DFT results

Compound & Symmetry & System & Method & Remark & Result & experiment \\
\hline
H2O* → OH* + H* on the Si-terminated NiSi2(111) surface & - & - & rev-vdW-DF2 & this method missed its lab check & activation energy from the adsorbed reactant 0.49 eV; transition-state energy relative to the gas-phase reactant 0.23 eV & - \\
InGaZnO4 (amorphous, quench rate = 3 K/ps) & - & O atom (bonded to 1 In, 1 Ga and 1 Zn at 1.83 to 2.10 Å) (the lower in coupling of 2 such), defect-free quenched configuration #1 & HSE06 on r2SCAN geometries & such values missed their lab check; a learned potential made the glass & ¹⁷O quadrupole coupling constant (C_Q) 4.96 MHz & - \\
near-interface N vacancy in Si4O5N2/Si(001) & - & layer: amorphous Si4O5N2, distance from interface 1: 1.7 Å, bonded atoms: 3 Si & r²SCAN & one site in one model; one charge is only metastable; a lower state of another sort isn't counted; the same calculation in HSE06 missed its lab check & (+1/0) charge transition level above the Si VBM 0.88 eV & - \\
α-Al2O3 & R-3c & interstitial P, charge +3, no free-carrier scattering, 1e20 defects/cm³, averaged over directions & PBEsol (partly with r2SCAN force constants) + T-matrix and Boltzmann transport & the same calculation in r2SCAN missed its lab check on dopants that give free carriers; the defect's scattering is probably a little low & 300 K lattice thermal conductivity with phonon MFPs boundary-limited to 20 nm 9.20 W/m·K; 300 K lattice thermal conductivity with phonon MFPs boundary-limited to 100 nm 14.2 W/m·K; 300 K lattice thermal conductivity with phonon MFPs boundary-limited to 1000 nm 21.1 W/m·K & - \\
c-silicon & - & interstitial F (F_i), q = -1 & r²SCAN & such values missed their lab check; one k-point can split like atoms by about 0.3 eV; the frozen core may make Si's shifts 10 to 20% too large & Si 2p core-electron binding energy shift ΔCEBE referenced to defect-free bulk (initial-state model, mean of 4 atoms at a distance of 2.3 Å from the defect centre) -0.33 eV; Si 2p core-electron binding energy shift ΔCEBE referenced to defect-free bulk (initial-state model, mean of 6 atoms at a distance of 2.8 Å from the defect centre) -0.43 eV; Si 2p core-electron binding energy shift ΔCEBE referenced to defect-free bulk (initial-state model, mean of 5 atoms at a distance of 4.5 Å from the defect centre) -0.27 eV; Si 2p core-electron binding energy shift ΔCEBE referenced to defect-free bulk (initial-state model, mean of 4 atoms at a distance of 4.7 Å from the defect centre) -0.44 eV & - \\
the gas-phase ion-pair formation e⁻ + TiCl3(NH2) → TiCl2(NH2)⁺ + Cl⁻ + e⁻ & - & - & B2GP-PLYP-D3(BJ)//ωB97X-D3(BJ) & not checked against measurements & 0 K thermochemical threshold energy 8.54 eV & - \\
the gas-phase dissociation IrH(PF3)4⁺ → IrH(PF3)3⁺ + PF3 & - & - & ωB97M-V//ωB97X-D3(BJ) & not checked against measurements & D(0 K) 1.85 eV & - \\
bare W(110) surface & - & reaction Hf(NEtMe)4 → C12H31HfN4* + H* (by C-H scission; Hf(NEtMe)4 = tetrakis(ethylmethylamido)hafnium) at a full inhibitor layer of butanal (bound by butanal → C4H7O* + ½ H2; 4.0 per nm²), at a gas pressure of 10 Pa, in a 1.48 nm² simulation cell & transition-state theory on rev-vdW-DF2//r2SCAN+rVV10 & not checked against measurements; an unconfirmed saddle; assumes that the H is carried off; with estimated vibrations & common logarithm of the net per-site reaction rate in s⁻¹ at 150 °C, competition from other reactions ignored -23.8; common logarithm of the net per-site reaction rate in s⁻¹ at 250 °C, competition from other reactions ignored -20.6; common logarithm of the net per-site reaction rate in s⁻¹ at 350 °C, competition from other reactions ignored -18.5 & - \\
H_i in a-In-Ga-Zn-O (In:Ga:Zn = 3:1:2) & - & mean over sites, Fermi level at the conduction band minimum, against ½H2 & DD-PBE0 & a learned potential made the glass; not checked against measurements; some of its traps are shallow in r2SCAN, and may ionise in a larger cell & charged-state formation energy (q = -1) 0.55 eV & - \\
wurtzite AlN(0001) capacitor with short-circuited Pt(111) electrodes & - & 8-cation-layer film, fcc Pt electrodes strained to the film's lattice, monodomain, sharp interfaces & self-consistent HSE06 on r2SCAN+rVV10 geometries & not checked against measurements; an electrode reconstructed; a hybrid is unreliable in the metal & through-thickness electric field in the film (positive along P, negative against it) -0.6 MV/cm & - \\
amorphous MoO3 with 4.1 × 10¹⁴ OH/cm² (model of Mo native oxide) & - & 3-hexyne adsorbed, slab cell with a surface area of 1.46 nm² & r2SCAN+rVV10 & one patch of a glass that a learned potential made & μ_cell(after adsorption) − μ_cell(before adsorption), positive for the positive end outward 0.27 e Å; ZPVE contribution to the adsorption energy 0.03 eV; entropy change upon adsorption within the harmonic approximation, T = 250 °C, p = 1 bar -165 J/(mol K) & - \\
the intermediate in the aqueous cleavage of the Zn-O bond of Zn(OH)(H2O)2-OZn(OH)(H2O)2 (a cluster model of an oxide of In, Ga, Zn or Sn, such as IGZO or ITO) by F⁻ & - & 3 further explicit waters, etchant at 1 mol/L, a path on which the metal first binds the new group; at this point: with the bond whole and a new group other than water on the metal & ωB97M-V/SMD//B3LYP-D4 & - & bond order (Wiberg) of the Zn–O linkage to the departing fragment 0.16; intrinsic atomic orbital (IAO) charge on the Zn center 1.55 e; q_IAO(leaving O) -1.11 e; Zn–F Wiberg index for the newly created bond 0.17 & - \\
surface reaction Rh(CH2CHCH2)(CO)2* + O* ⟶ Rh(CH2CHCH2)(CO)* + CO2* on the Rh(111) slab & - & - & optB88-vdW//rev-vdW-DF2 & the same calculation in rev-vdW-DF2 missed its lab check; the path may rise further; only an estimate, as no saddle converged & activation barrier from reactants adsorbed at infinite separation 1.69 eV & - \\
bare Ru(0001) & - & reaction nPrCOOH → C4H7O2* + H* (by C-H scission; nPrCOOH = butanoic acid), 1.01 nm² cell, gas at 10 Pa & transition-state theory on r2SCAN+rVV10 & this method missed its lab check on sticking probabilities; assumes that the H is carried off & common logarithm of the net per-site reaction rate in s⁻¹ at 150 °C, competition from other reactions ignored 4.4; common logarithm of the net per-site reaction rate in s⁻¹ at 250 °C, competition from other reactions ignored 4.4; common logarithm of the net per-site reaction rate in s⁻¹ at 350 °C, competition from other reactions ignored 4.4; common logarithm of the net per-site reaction rate in s⁻¹ at 450 °C, competition from other reactions ignored 4.3 & - \\
near-interface Sn_Ga plus H in an a-HfO2/a-InGa3Zn2O8 stack & - & z = 1.4 Å into amorphous InGa3Zn2O8, with z = 0 at interface 1 & r²SCAN & one site in one model; includes a wider rearrangement of the stack; the passivant doesn't stay bonded at the defect; binding against interstitial H probably comes from the glass's unlike sites, not an attraction; not checked against measurements & binding energy of H relative to interstitial H at 4.9 Å into the amorphous InGa3Zn2O8, positive for bound, EF at the a-InGa3Zn2O8 midgap 0.76 eV & - \\
the reaction H2O* + O* → 2 OH* on Co/Si-terminated CoSi(100) & - & - & harmonic transition-state theory on r2SCAN+rVV10//rev-vdW-DF2 & the same calculation in rev-vdW-DF2 missed its lab check on barriers; the energy of spin polarization is rev-vdW-DF2's; the slab's lower magnetic state isn't used & common logarithm of the rate constant of the back reaction in s⁻¹ per site, at 300 °C and unit coverages 6.8 & - \\
CHNH2* → CHNH* + H* on the Si-terminated NbSi2(10-12) surface & - & - & harmonic transition-state theory on optB88-vdW//rev-vdW-DF2 & the same calculation in rev-vdW-DF2 missed its lab check on barriers; the surface itself rearranges & 200 °C forward rate constant, log10(k/s⁻¹) 4.6; 300 °C forward rate constant, log10(k/s⁻¹) 6.1; 400 °C forward rate constant, log10(k/s⁻¹) 7.2; common logarithm of the rate constant of the back reaction in s⁻¹ per site, at 300 °C and unit coverages 2.4 & - \\
perovskite SrTiO3 with 2 La for Sr and 2 Al for Ti in 8 formula units & - & one quasi-random cell, stress-free, space group Cm, pseudocubic axes a ≤ b ≤ c, single domain at 0 K and fixed strain & GGA-PBEsol & the same calculation in r2SCAN+rVV10 missed its lab check; functionals disagree on whether it's polar; the cell is polar, so this may be a frozen ferroelectric's response; omits the quantum motion that keeps real SrTiO3 non-polar & minimum eigenvalue of the total (electronic + ionic) dielectric tensor 110; intermediate principal static dielectric constant 166; highest principal value of the static permittivity tensor 298 & - \\
α-cristobalite SiO2(101) surface with 4.9 single silanols/nm² & - & etch step (*O)SiF3 + CH2F2(g) → *OCH2F + SiF4(g) (CH2F2 breaking the last Si-O back bond; once the site has reacted with 2 HF), 1.63 nm² slab model & r2SCAN+rVV10 & charges from the smooth valence density & q_Bader(reacting Si) at the TS 3.32 e; q_Bader(reacting O) at the TS -1.50 e; q_Bader(reacting C) at the TS 0.77 e; q_Bader(reacting F) at the TS -0.83 e & - \\
H3PO4 + SiH(SiH3)3 = P(O)(OH)2(OSiH(SiH3)2) + SiH4 (aqueous, forward reaction) & - & 1 M undissociated species in pure water, implicit solvent only & ωB97M-V/SMD//B3LYP-D4 & checked against only a few measurements & Gibbs free energy of reaction at 25 °C -58.4 kJ/mol; Eel(products) − Eel(reactants) -62.7 kJ/mol & - \\
heavily N-doped 4H-SiC (P6_3mc) with 6.25% substitution on the Si sublattice (3.0×10²¹ cm⁻³) & - & ordered neutral k-site dopants, 4 C neighbors, undoped-host lattice (r2SCAN), site sym. m, w/o SOC & LAK on r2SCAN geometries & not checked against measurements; another form is close in energy, and other methods may prefer it; the valence band edge is ill-defined & doping-induced shift of the lowest level of the split valence band edge (minority spin) -0.328 eV; spectral weight of the lowest-energy component of the split valence band maximum in the minority-spin channel 15 %; doping-induced energy shift of the second-lowest VBM sublevel, minority spin -0.147 eV; spectral weight of the second-lowest minority-spin level derived from the valence-band edge 8 %; shift on doping of the third-lowest level into which the valence band edge splits (minority spin) 0.006 eV; spectral weight of the third-lowest level into which the valence band edge splits (minority spin) 46 % & - \\
antimony–lanthanum neutral-atom pair in isolation & - & spin-polarized (unrestricted), lowest state found & scalar-relativistic r2SCAN & - & net unpaired electron count at an internuclear distance of 1.4 Å 2; net unpaired electron count at an internuclear distance of 1.5 Å 2; net unpaired electron count at an internuclear distance of 1.6 Å 2; net unpaired electron count at an internuclear distance of 1.8 Å 2; net unpaired electron count at an internuclear distance of 2 Å 2; net unpaired electron count at an internuclear distance of 2.2 Å 0.00 & - \\
tetragonal molybdenum disilicide (MoSi2) & I4/mmm, tetragonal & (112) surface, outer planes as cut: Mo/Si/Si/Mo at depths of 0.0/0.6/1.3/2.0 Å, axes: 3.2 × 3.2 × 7.9 Å & optB88-vdW//rev-vdW-DF2 & not checked against measurements & work function Φ 3.8 eV & MoSi2 (I4/mmm): work function 4.73 eV \\
the second intermediate in the aqueous cleavage of the Si-Si bond of SiH2(OH)-SiH2PH2 (a cluster model of phosphorus-doped silicon) by OH⁻ & - & 3 further explicit waters, etchant at 1 mol/L, associative path; at this point: with the bond broken and a new group on the center & ωB97M-V/SMD//B3LYP-D4 & - & intrinsic atomic orbital (IAO) charge on the Si center 1.36 e; q_IAO(leaving Si) -0.18 e & - \\